With PW6B95-D3(BJ)//ωB97X-D3(BJ), we obtain for the gas-phase ligand exchange ReF6 + BCl3 → ReClF5 + BCl2F (remark: not checked against measurements; strong spin-orbit coupling is left out) a ΔH of reaction at 298 K of -57.4 kJ mol⁻¹.

With r2SCAN-D4//ωB97X-D3(BJ), we obtain for the gas-phase protolysis Si(CH3)3(N(CH3)2) + CH3CH2OH → Si(CH3)2(N(CH3)2)(OCH2CH3) + CH4 a ΔH of reaction at 298 K of -123.4 kJ mol⁻¹.

Calculations on the homogeneous gas reaction In(CH3)3 + F → In(CH2)(CH3)2 + HF (abstraction by F) with PBE0-D3(BJ)//ωB97X-D3(BJ) yield a ΔH of reaction at 298 K of -141.7 kJ mol⁻¹.

Calculations on the gas-phase oxidative addition Rh(EtCp)(CO) + SiH2Cl2 → RhH(SiHCl2)(EtCp)(CO) with r2SCAN-D4//ωB97X-D3(BJ) (remark: the same calculation in ωB97M-V missed its lab check on transition metals' reaction enthalpies) yield a ΔH of reaction at 298 K of -245.6 kJ mol⁻¹.

Calculations on the gas-phase protolysis Ru(dmpd)2 + N2H4 → Ru(NH2NH)(dmpd) + Hdmpd (Hdmpd: 2,4-dimethyl-1,3-pentadiene, dmpd: 2,4-dimethylpentadienyl) with r2SCAN-D4//ωB97X-D3(BJ) (remark: the same calculation in ωB97M-V missed its lab check on transition metals' reaction enthalpies) yield a ΔH of reaction at 298 K of 108.1 kJ mol⁻¹.

With ωB97M-V//ωB97X-D3(BJ), we obtain for the gas-phase Cl/N(CH3)2 exchange between Ti(CH3)Cl3 and Al(N(CH3)2)3 yielding Ti(N(CH3)2)(CH3)Cl2 and Al(N(CH3)2)2Cl (remark: not checked against measurements) a ΔH of reaction at 298 K of -34.1 kJ mol⁻¹, a free enthalpy of reaction ΔrG at 100 °C and 1 bar of -45.8 kJ mol⁻¹, a free enthalpy of reaction ΔrG at 200 °C and 1 bar of -48.7 kJ mol⁻¹, a free enthalpy of reaction ΔrG at 300 °C and 1 bar of -51.5 kJ mol⁻¹ and a free enthalpy of reaction ΔrG at 400 °C and 1 bar of -54.3 kJ mol⁻¹.

With CCSD(T)//ωB97X-D3(BJ), we obtain for the gas-phase conversion of WO(NH2)3Cl to WO(NH2)4 via protonolysis by NH3 with release of HCl (remark: the same calculation in ωB97M-V missed its lab check on transition metals' reaction enthalpies) a ΔH of reaction at 298 K of 99.3 kJ mol⁻¹.

With ωB97M-V//ωB97X-D3(BJ), we obtain for the vapor-phase conversion of Al(CH3)3 and CF3 into Al(CH2)(CH3)2 and CHF3 by an abstraction mechanism a ΔH of reaction at 298 K of -34.5 kJ mol⁻¹, a free enthalpy of reaction ΔrG at 100 °C and 1 bar of -36.2 kJ mol⁻¹, a free enthalpy of reaction ΔrG at 200 °C and 1 bar of -37.0 kJ mol⁻¹, a free enthalpy of reaction ΔrG at 300 °C and 1 bar of -37.9 kJ mol⁻¹ and a free enthalpy of reaction ΔrG at 400 °C and 1 bar of -38.9 kJ mol⁻¹.

Calculations on gas-phase protolytic ligand exchange between InCl3 and (CH3)3CNH2 forming In((CH3)3CNH)Cl2 and HCl with r2SCAN-D4//ωB97X-D3(BJ) yield a ΔH of reaction at 298 K of 82.6 kJ mol⁻¹.

With ωB97M-V//ωB97X-D3(BJ), we obtain for gas-phase protolytic ligand exchange between NbI5 and HN(CH3)2 forming Nb(N(CH3)2)I4 and HI (remark: this method missed its lab check on transition metals' reaction enthalpies) a ΔH of reaction at 298 K of -27.2 kJ mol⁻¹, a free enthalpy of reaction ΔrG at 100 °C and 1 bar of -24.1 kJ mol⁻¹, a free enthalpy of reaction ΔrG at 200 °C and 1 bar of -23.2 kJ mol⁻¹, a free enthalpy of reaction ΔrG at 300 °C and 1 bar of -22.4 kJ mol⁻¹ and a free enthalpy of reaction ΔrG at 400 °C and 1 bar of -21.7 kJ mol⁻¹.

With CCSD(T)//ωB97X-D3(BJ), we obtain for the gas-phase oxidative addition of H2S to Mo(CO)5 to form MoH(SH)(CO)5 (remark: the same calculation in ωB97M-V missed its lab check on transition metals' reaction enthalpies; the path may end in a higher isomer of the product) a ΔH of reaction at 298 K of -48.9 kJ mol⁻¹.

Calculations on the gas-phase protolysis SiF4 + CH3CH(CH3)OH → SiF3OCH(CH3)2 + HF with PW6B95-D3(BJ)//ωB97X-D3(BJ) yield a ΔH of reaction at 298 K of 22.7 kJ mol⁻¹.

With CCSD(T)//ωB97X-D3(BJ), we obtain for the gas-phase conversion of Al(C2H5)2I to Al(C2H5)I2 via protonolysis by HI with release of C2H6 a ΔH of reaction at 298 K of -155.1 kJ mol⁻¹.

With PW6B95-D3(BJ)//ωB97X-D3(BJ), we obtain for the insertion reaction CrO2Cl2 + SiCl2 → CrO2(SiCl3)Cl in the gas phase (remark: the same calculation in ωB97M-V missed its lab check on transition metals' reaction enthalpies; a species has a lower, rearranged form) a ΔH of reaction at 298 K of -183.4 kJ mol⁻¹.

Calculations on the vapor-phase conversion of B(CH3)3 and OH into B(CH2)(CH3)2 and H2O by an abstraction mechanism with CCSD(T)//ωB97X-D3(BJ) yield a ΔH of reaction at 298 K of -94.3 kJ mol⁻¹.

Calculations on the gas-phase conversion of TaI5 to Ta(PH2)I4 via protonolysis by PH3 with release of HI with CCSD(T)//ωB97X-D3(BJ) (remark: the same calculation in ωB97M-V missed its lab check on transition metals' reaction enthalpies) yield a ΔH of reaction at 298 K of 65.4 kJ mol⁻¹.

Calculations on the gas-phase oxidative addition of SiH2Cl2 to NiCl2 to form Ni(SiH2Cl)Cl3 with CCSD(T)//ωB97X-D3(BJ) (remark: the same calculation in ωB97M-V missed its lab check on transition metals' reaction enthalpies; a large T1 diagnostic; a species has a lower, rearranged form; an atom bridges the metal and another atom in the product; a species is a high-lying quintet, not what would really form) yield a ΔH of reaction at 298 K of 310.6 kJ mol⁻¹.

With r2SCAN-D4//ωB97X-D3(BJ), we obtain for the gas-phase conversion of ScCl3 to Sc(CH3CH2O)Cl2 via protonolysis by CH3CH2OH with release of HCl (remark: the same calculation in ωB97M-V missed its lab check on transition metals' reaction enthalpies) a ΔH of reaction at 298 K of 9.9 kJ mol⁻¹.

Calculations on the gas-phase conversion of Sc(NH2)Cl2 to Sc(NH2)2Cl via protonolysis by NH3 with release of HCl with ωB97M-V//ωB97X-D3(BJ) (remark: this method missed its lab check on transition metals' reaction enthalpies) yield a ΔH of reaction at 298 K of 105.7 kJ mol⁻¹, a free enthalpy of reaction ΔrG at 100 °C and 1 bar of 105.7 kJ mol⁻¹, a free enthalpy of reaction ΔrG at 200 °C and 1 bar of 105.1 kJ mol⁻¹, a free enthalpy of reaction ΔrG at 300 °C and 1 bar of 104.3 kJ mol⁻¹ and a free enthalpy of reaction ΔrG at 400 °C and 1 bar of 103.3 kJ mol⁻¹.

With PBE0-D3(BJ)//ωB97X-D3(BJ), we obtain for the gas-phase reaction MoOF4 + Si(OOH)(OSiH3)3 → Mo(OOSi(OSiH3)3)(OH)F4 (second reactant: a molecular model of a hydroperoxide; surface modeled: silica) (remark: not checked against measurements; the new group bends back onto the metal, which a surface may not allow) a ΔH of reaction at 298 K of 13.1 kJ mol⁻¹.

With PBE0-D3(BJ)//ωB97X-D3(BJ), we obtain for the gas-phase abstraction Cu(dmap)2 + CH3 → Cu(CH3N(CH3)CH2C(CH3)O)(dmap) + CH4 (dmap: 1-dimethylamino-2-propoxide) (remark: the same calculation in ωB97M-V missed its lab check on transition metals' reaction enthalpies) a ΔH of reaction at 298 K of -141.8 kJ mol⁻¹.

Calculations on the gas-phase ligand exchange NbCp(CO)4 + AlCl3 → NbCl(CO)4 + AlCpCl2 with PBE0-D3(BJ)//ωB97X-D3(BJ) (remark: not checked against measurements) yield a ΔH of reaction at 298 K of 147.0 kJ mol⁻¹.

With ωB97M-V//ωB97X-D3(BJ), we obtain for the bimolecular gas-phase exchange RhH2F4 + AlH3 → RhH3F3 + AlH2F (remark: not checked against measurements; a species has a lower, rearranged form; a species is a high-lying quartet, not what would really form) a ΔH of reaction at 298 K of -334.4 kJ mol⁻¹, a free enthalpy of reaction ΔrG at 100 °C and 1 bar of -341.5 kJ mol⁻¹, a free enthalpy of reaction ΔrG at 200 °C and 1 bar of -343.1 kJ mol⁻¹, a free enthalpy of reaction ΔrG at 300 °C and 1 bar of -344.5 kJ mol⁻¹ and a free enthalpy of reaction ΔrG at 400 °C and 1 bar of -345.9 kJ mol⁻¹.

With PBE0-D3(BJ)//ωB97X-D3(BJ), we obtain for the gas-phase abstraction Rh(MeCp)(chd) + NH2 → Rh(cyclo[CH2CHCHCHCHCH])(MeCp) + NH3 (chd: 1,3-cyclohexadiene) (remark: the same calculation in ωB97M-V missed its lab check on transition metals' reaction enthalpies) a ΔH of reaction at 298 K of -99.3 kJ mol⁻¹.